Calculated properties

CsSc2Se6 [Immm] | r2SCAN | volume per atom 28 Å^3/atom